Computed values

rev-vdW-DF2//r2SCAN+rVV10 predicts that the reaction TaCl5 → TaCl4* + Cl* (dissociative adsorption) on pristine Pt(111) surface (A = 1.07 nm² per surface cell) (remark: not checked against measurements; its electronic state is in doubt) has an E$_{ads}$ before reaction (negative = bound) of -1.71 eV and an energy of the product relative to the separated reactants of -1.97 eV.
r²SCAN predicts that Pt2Si (space group I4/mmm) (in tension along [001], other stresses relaxed) (remark: past the first instability in r2SCAN) has a lowest normal-mode frequency of a small supercell at tensile strain ε = 17.5% (centre-of-mass translations omitted, negative for an unstable mode) of -0.58 THz, a lowest normal-mode frequency of a small supercell at tensile strain ε = 20% (centre-of-mass translations omitted, negative for an unstable mode) of -1.47 THz and a lowest normal-mode frequency of a small supercell at tensile strain ε = 32.5% (centre-of-mass translations omitted, negative for an unstable mode) of -3.07 THz.
rev-vdW-DF2 with HSE06 band edges predicts that Ge on Sb's site in Al8SbAs7 (space group F-43m) (an ordered alloy, with the pure elements as reservoirs) (remark: not checked against measurements) has a ΔH$_f$ (E$_F$ = E$_{VBM}$ + E$_g$/2) of 0.56 eV and an energetically most favorable charge state, Fermi level halfway between VBM and CBM of -1 e.
rev-vdW-DF2 gives the reaction Ir(EtCp)(chd)* → Ir(chd)* + (EtCp)* on Ir(211) precovered with 5.5 H per nm² (1.82 nm² cell, chd: 1,3-cyclohexadiene) (remark: this method missed its lab check on clean surfaces' barriers; an adsorbate's ring lies on the surface, and has nearly left its metal) an activation energy from the adsorbed reactant of 0.17 eV.
binary-encounter-Bethe (BEB) theory on G0W0 levels//ωB97X-D3(BJ) predicts that gaseous C2F3Br (name: bromotrifluoroethylene) (remark: not checked against measurements) has a Maxwellian-averaged ionization rate coefficient at an electron temperature of 2 eV of 1.6e-16 m³/s, a Maxwellian-averaged ionization rate coefficient at an electron temperature of 3 eV of 1.4e-15 m³/s, a Maxwellian-averaged ionization rate coefficient at an electron temperature of 5 eV of 1e-14 m³/s and a Maxwellian-averaged ionization rate coefficient at an electron temperature of 10 eV of 5.9e-14 m³/s.
ωB97M-V//r2SCAN+rVV10 predicts that the etch step (*Ge)2(*GeH)Ge(SH) + HF(g) + H2O(g) → (*Ge)2(*GeH)GeF + H2O(g) + H2S(g) (HF replacing SH, with H2O as the proton's relay) on Ge(100)-(2×1), with one SH and one H on each dimer, and every SH on the same side of the row (at a site where one Ge atom starts bonded to S at 2.26, Ge at 2.45, Ge at 2.46, Ge at 2.50 Å, 1.28 nm² cell) (remark: not checked against measurements) has a total binding energy of the two co-adsorbed molecules before reaction (negative if bound) of -1.06 eV, an overall reaction energy, separated reactants to separated products of 0.21 eV, an energy of the separated products relative to the separated reactants, at the most favourable site found of 0.14 eV, a reaction energy from the separated reactants to the adsorbed products, before desorption of -0.03 eV and a desorption energy of the two gaseous products together of 0.24 eV.
HSE06 predicts that O-site F adjacent to Hf-site La (F$_{\mathrm{O}}$–La$_{\mathrm{Hf}}$) in ferroelectric orthorhombic HfO$_2$ (charge +1, spin 1/2, on the O site with 3 Hf at a mean 2.10 Å, about C1 symmetry, nucleus: O with 3 Hf at 2.03 to 2.14 Å, 4.54 Å from the atom with the most spin) (remark: a lower, rearranged state exists; the electron may be partly the host's own) has an oxygen-17 hyperfine interaction tensor eigenvalue closest to zero of 0.54 MHz, an intermediate-magnitude principal value of the ¹⁷O hyperfine tensor of 0.62 MHz, a principal component of A(¹⁷O) with the largest absolute value of -9.59 MHz and an A$_{iso}$^core(¹⁷O) of 2.76 MHz.
transition-state theory on r2SCAN+rVV10 with PBEsol's prefactor gives a single Ru adatom at an A step (with a square microfacet), with Ni in every third site of its edge, of Ru(0001) (remark: this method missed its lab check on barriers; the program warned about an electronic state; functionals disagree on its spin; the slab's magnetism may be an artefact; the added element's arrangement is assumed) a k$_{edge}$ per path for hopping along the step foot (T = 25 °C) of 1.2e-08 s⁻¹, a k$_{edge}$ per path for hopping along the step foot (T = 100 °C) of 0.00019 s⁻¹, a k$_{edge}$ per path for hopping along the step foot (T = 250 °C) of 11 s⁻¹ and a k$_{edge}$ per path for hopping along the step foot (T = 400 °C) of 5000 s⁻¹.
rev-vdW-DF2//r2SCAN+rVV10 predicts that the ligand transfer F* + AlCl3 → Cl* + AlFCl2, which hands Cl to a top Ga atom (originally bonded to 5 F) on GaF3(01-12) at its fivefold site (2.01 nm² cell) (remark: not checked against measurements; the ligand ends on another atom) has an overall reaction energy, separated reactants to separated products of -0.48 eV.
RPBE//r2SCAN+rVV10 predicts that the reaction O-InMe2* + glycol → O-InMe(OCH2CH2OH)* + CH4 (co-reactant's ligand exchange; following O-H* + InMe3 → O-InMe2* + CH4; the grafted In is bonded to one O and one OH of the surface) on α-cristobalite SiO$_2$(101) with a single-silanol density of 4.9 nm⁻² (in-plane supercell area of 1.63 nm²) (remark: not checked against measurements) has an overall reaction energy ΔE (isolated reactants → isolated products) of -0.72 eV, a final-state energy with the by-product desorbed, referenced to the isolated reactants (best site found) of -1.02 eV, a reaction energy from isolated reactants to adsorbed products (before desorption) of -0.55 eV and an E$_{des}$ of the gas-phase product of -0.18 eV.
PBEsol predicts that monoclinic ZrO$_2$ (space group P2$_1$/c, No. 14) (baddeleyite structure, a < b < c, β = 99°, (110)[00-1] shear, all other stress components relaxed) (remark: not checked against measurements) has an engineering shear strain at peak shear stress of 11.2 %.
HSE06 ΔSCF on r2SCAN geometries gives an In atom (neighbours O at 2.12, 2.15, 2.19, 2.21, 2.32 and 2.37 Å; nearest metal Zn at 2.99 Å) in a-In-Zn-O (cation ratio In:Zn = 5:1) (quenched sample no. 4, free of defects) (remark: not checked against measurements; a learned potential made the glass) an E$_B$(In 3d) − ⟨E$_B$(In 3d, defect-free film)⟩ of 0.08 eV.
HSE06 gives a V_Si + 4H complex near the amorphous SiO$_2$/amorphous InGaZnO$_4$ interface (d$_{int}$ = 1.8 Å (in a-SiO$_2$, from interface #1)) (remark: one site in one model) a net spin moment of the cell at charge 0 of 0.00 Bohr magnetons.
r2SCAN+rVV10 gives antipolar orthorhombic Hf$_{0.5}$Zr$_{0.5}$O$_2$ (space group Pbca) with substitutional lanthanum at 6.25% of cation sites, charge-compensating vacancies at 1.56% of O sites and uncompensated vacancies at another 3.12% of O sites (zero pressure, one Hf$_{15}$Zr$_{15}$La$_2$O$_{61}$ SQS) a unit-cell volume per cation site of 33.70 Å^3.
ωB97M-V/SMD//B3LYP-D4 with no outer waters predicts that aqueous [Te(C2H3O2)(OH)3(H2O)] (distorted square pyramidal, singlet, ligand bound by 1 carboxyl O; ligand, in any protonation state: acetate) has a Te IAO atomic charge of 2.10 e, an intrinsic atomic orbital charge on the acetate ligand of -0.68 e, an average net charge per OH⁻ ligand from IAO population analysis of -0.50 e, a q$_{IAO}$(H2O ligand) of 0.07 e and a net atomic charge of the most positive H from IAO population analysis of 0.423 e.
r2SCAN ΔSCF on HSE06 geometries predicts that an O atom (bonded to 2 Si at 1.62 to 1.65 Å with an angle of 135°; 3.3 Å from the defect's centre; 1.1 Å into the amorphous SiO2 from the interface) at a Si vacancy (charge 0; 2.0 Å into the Si0.75Ge0.25 from the interface) in a stack of SiO$_2$ on (001)-oriented Si$_{0.75}$Ge$_{0.25}$ strained to match the silicon lattice (remark: atoms' shifts narrowly missed their lab check; one small model of the interface; the alloy is an ordered stand-in; atoms move off their sites) has a ΔE$_B$(O 1s) relative to the same atom in the defect-free system of 0.40 eV.
LAK on r2SCAN geometries gives a Zn atom (bonded to 4 O; 3.96 Å from the defect) at interstitial H (charge +1; as a hydroxyl; nearest metals In at 2.5 Å, In at 2.5 Å, In at 2.6 Å, In at 2.7 Å and In at 3.5 Å) in a-In-Zn-O (cation ratio In:Zn = 1:2) (remark: such values missed their lab check; a learned potential made the glass; includes a lasting rearrangement of the glass; the sign means little, as η is near 1) a ⁶⁷Zn C_Q of -20.7 MHz.
ωB97X-D3(BJ) gives the gas-phase reaction Ru(acac)2(CO) + SiH3NHSiH3 → RuH(N(SiH3)2)(acac)2(CO) (second reactant: a molecular model of an imide bridge; surface modeled: silicon nitride; acac: acetylacetonate) (remark: a species has a lower, rearranged form; the path may end in a higher isomer of the product) a Hirshfeld (stockholder) charge of ruthenium in the product of 0.55 e.
r2SCAN+rVV10 gives the reaction Si-O + HBr → Si-Br + H-O of one molecule with one Si-O bond in Si$_{36}$O$_{75}$H$_6$ model of amorphous SiO$_2$ with a 1:6 OH-to-Si ratio (before reaction, molecule next to a 1.59 Å scissile bond chosen as representative, where the attacked silicon has 4 O ligands and the leaving oxygen binds 2 Si at 172° to the bond) (remark: the glass is a bond-switching model) a Bader atomic charge Q of the attacked silicon centre of 3.26 e, a net atomic charge of the leaving O from Bader analysis of -1.65 e, an atoms-in-molecules (AIM) net charge of the molecule's bromine of -0.17 e and a partial charge (Bader) on the transferred H of 0.19 e.
BEEF-vdW on rev-vdW-DF2 geometries gives an ordered monolayer of the phosphonic acid C12H24F3O3P (R-PO(OH)2 → RPO3H* + ½ H2, R = 12,12,12-trifluorododecyl) on clean copper (100) surface (areal density 3.16 nm⁻², 1-molecule supercell) (remark: not checked against measurements) an energy change per molecule on reaction of the gas with the uncoated surface (negative if energy is released) of -2.05 eV and a work function Φ of the uncoated substrate of 4.73 eV.
rev-vdW-DF2 predicts that Al(C$_2$H$_5$)Cl$_2$ adsorbed on the Al/Ru-terminated RuAl(110) surface (remark: this method missed its lab check on binding energies) has a Gibbs free energy change on adsorption (harmonic) at 200 °C and 10 Pa of -0.98 eV, a Gibbs free energy change on adsorption (harmonic) at 300 °C and 10 Pa of -0.70 eV and a Gibbs free energy change on adsorption (harmonic) at 400 °C and 10 Pa of -0.42 eV.
HISS gives interstitial oxygen in amorphous indium gallium zinc oxide (In:Ga:Zn = 4:1:1) (at a site where it rests at charge 0 as a peroxide ion, with O bonded to Ga at 2.00 Å, In at 2.26 Å, Zn at 2.30 Å, and O bonded to Zn at 1.99 Å, Ga at 2.03 Å, In at 2.28 Å) (remark: a learned potential made the glass; not checked against measurements, and a related check on crystals missed; a single hole may be bound too weakly; one site in one model; includes a lasting rearrangement of the glass) a (-1/0) level's depth below the conduction band minimum of 1.67 eV, a (-2/-1) level's depth below the conduction band minimum of 1.47 eV, a (-1/0) level relative to the valence band maximum of 1.58 eV and a (-2/-1) level relative to the valence band maximum of 1.79 eV.
HSE06 ΔSCF on r2SCAN geometries predicts that Si-site Au (Au$_{\mathrm{Si}}$) in zinc-blende SiGe (an ordered alloy, charge -1, atom: Ge with 3 Si at 2.35 to 2.42 Å and 1 Au at 2.46 Å, 2.5 Å from the defect) (remark: such values missed their lab check; the ground state's spin is unsure; one k-point can split like atoms by about 0.3 eV) has a Ge 2p core-electron binding energy shift (ΔCEBE) relative to the pristine lattice of -0.56 eV.
RPBE//rev-vdW-DF2 gives the reaction MoH2Cp2* + H* → MoHCp2* + H2* on Mo(110) (remark: an adsorbate's ring lies on the surface, and has nearly left its metal; the barrier may be far too high, as the path may not begin at the reactant's lowest pose; probably too high; only an estimate, as no saddle converged) an E$_{TS}$ − E$_{IS}$, with the reactants adsorbed separately as the initial state of 2.88 eV.